| crystal | symmetry | method | C33 [GPa] | C44 [GPa] | maximum zone-centre phonon frequency ω_max of the modelled cell [cm-1] | enthalpy of mixing ΔH_mix from the R3m end members TiF₂ and ZrF₂ [meV per atom] | Hill-averaged Poisson ratio |
|---|---|---|---|---|---|---|---|
| Zr₃TiF₈ | R3m | rVV10 | 45.45 | 14.09 | 463.7 | 11.72 | 0.228 |